Calculated properties

We ran r²SCAN on the (130) surface of W3NiB3 (Cmcm) (no spin) and found that its WF is 5.0 eV.

We ran r²SCAN on tetragonal Rb3MnBr5 (I4/mcm) and found that its ΔHf is -1.8 eV atom⁻¹.

We ran r2SCAN+rVV10 on orthorhombic RbDyMgSe3 (Cmcm) (remark: 4f moments left out) and found that its magnetic moment per atom is 0.0 μ_B/atom.

When barite-type BaMnO4 is calculated with HSE, the theoretical Eg is 1.9 eV.

When orthorhombic LiCuSe2 (Pnnm) is calculated with r2SCAN+rVV10, the V/N is 19 Å³/atom.

When monoclinic Sc2Ni6Ge(001) (C2/m) is calculated with r²SCAN (remark: on (001), with the saddle 1.21 eV below the gas), the r²SCAN barrier height Eb for dissociative chemisorption of gaseous CO2 is 0.00 eV.

We ran r2SCAN+rVV10 on tetragonal ScPt8 (I4/mmm) and found that its G-modulus is 94 GPa and its E-modulus is 252 GPa.

When LaSnSe3 (P21/c) is calculated with r2SCAN+rVV10, the theoretical Eg^dir is 1.54 eV.

When the (210) surface of Nb5Ga3 (I4/mcm) is calculated with r²SCAN, the WF is 4.2 eV.

We ran r²SCAN on the (010) surface of La3ZnO (Imma) and found that its surface energy σ is 0.9 J/m².

We ran r²SCAN on Ba2InO3Br (P4/nmm) and found that its density is 6.06 g/cc, its E_hull (compound itself excluded from the hull) is -23 meV atom⁻¹ and its cohesion energy is 4.81 eV atom⁻¹.

We ran HSE on tetragonal SrHo2Al2O7 (I4/mmm) (remark: without spin-orbit coupling) and found that its minimum direct CB1–CB2 splitting near the CBM (HSE06, up to 5 eV) is 0.62 eV.

We ran r²SCAN on tetragonal V6CrGa (I4/mmm) (remark: the magnetic order is undecided) and found that its site magnetic moment (max.) is 0.22 μB, its μ0M is 0.00 T, its spin polarization ratio at the Fermi energy (absolute value) is 0.00 % and its energy by which FM order is favored over the best competing order is -1 meV per magnetic atom.

We ran r2SCAN+rVV10 on spinel Sn3N4 (Fd-3m) and found that its splitting between the lowest and next conduction bands at the conduction band minimum is 1.31 eV, its minimum splitting between the top two valence bands near the VBM is 0.00 eV, its lowest hole effective mass in any crystal direction is 2.30 mₑ, its hole effective mass in the heaviest direction is 2.30 mₑ, its abs(Ev↑ − Ev↓) is 0.00 eV and its splitting between the top two valence bands at the VBM is 0.00 eV.

When tetragonal WSi(110) (P4/nmm) is calculated with the study of adsorption in HSE06 (starting from r2SCAN's structures), the DFT-HSE06 adsorption energy of atomic oxygen is -0.711 eV.

We ran r²SCAN on triclinic WZn15Sn16As24N8 (P1) and found that its ΔHf is -0.1 eV atom⁻¹.